| compound | symmetry | functional | density of electronic states at ε$_F$ [per eV per atom] |
|---|---|---|---|
| Ba$_2$In$_7$Si | P-4m2, #115 | DFT-r2SCAN | 0.24 |
| TiCr | P63/mmc | DFT-r2SCAN | 0.40 |
| LaCuSb$_2$ | P4/nmm, #129 | r2SCAN+rVV10 | 0.36 |
| Ba3IrC4 | C2/m | DFT-r2SCAN | 0.35 |
| Mg$_4$Pd$_2$Ag | R-3m, #166 | DFT-r2SCAN | 0.36 |
| CaAg$_3$Te$_3$ | R-3, #148 | r2SCAN+rVV10 | 0.48 |
| CaNi$_4$Ge | Cmmm, #65 | DFT-r2SCAN | 0.56 |
| La$_4$AuGe$_3$ | Pmm2, #25 | DFT-r2SCAN | 0.51 |
| LaNiIn3 | I4mm | DFT-r2SCAN | 0.49 |
| La$_2$NiAu$_2$ | C2/m, #12 | DFT-r2SCAN | 0.54 |
| LaAu2Si2 | I4/mmm | DFT-r2SCAN | 0.26 |
| Sr$_6$AlRu$_2$O$_{12}$ | C2/m, #12 | DFT-r2SCAN | 0.28 |
| Mg$_4$RhIn$_3$ | P4/mmm, #123 | DFT-r2SCAN | 0.36 |
| Sc$_5$PS$_5$ | C2/m, #12 | DFT-r2SCAN | 0.30 |
| Pd6Cu2Ag | P-6m2 | DFT-r2SCAN | 1.02 |
| Ba$_2$Mg$_3$Ga$_2$ | C2/m, #12 | DFT-r2SCAN | 0.50 |
| Dy$_2$CoGa$_8$ | P4/mmm, #123 | DFT-r2SCAN | 0.32 |
| Mg$_3$Ni$_2$Ga$_3$ | Cmcm, #63 | DFT-r2SCAN | 0.38 |
| Nb$_3$Mn$_8$In | Cm, #8 | DFT-r2SCAN | 0.81 |
| Sc$_4$Pd$_{15}$Sn | P4/mmm, #123 | DFT-r2SCAN | 0.48 |
| TiTaPd | P4/nmm, #129 | DFT-r2SCAN | 0.73 |
| Sc2Co5B4 | Fmmm | DFT-r2SCAN | 0.38 |
| Ba2ScZn3Sn4 | P-4m2 | DFT-r2SCAN | 0.31 |
| Sc$_4$BBi$_2$ | I4/mmm, #139 | DFT-r2SCAN | 0.69 |
| Y$_2$PtGa$_8$ | P4/mmm, #123 | DFT-r2SCAN | 0.34 |
| HfTe$_5$ | Cmcm, #63 | r2SCAN+rVV10 | 0.034 |
| AgPoBr4 | Cccm | r2SCAN+rVV10 | 0.16 |
| Ba$_{13}$In$_2$ | P-1, #2 | DFT-r2SCAN | 0.78 |
| Cu$_3$Bi | Pm-3m, #221 | DFT-r2SCAN | 0.28 |
| CoRuSb6 | C2/m | DFT-r2SCAN | 0.64 |
| Ca$_5$In$_4$Ge | P4/mmm, #123 | DFT-r2SCAN | 0.42 |
| KLi2Cu2As2 | R-3m | DFT-r2SCAN | 0.16 |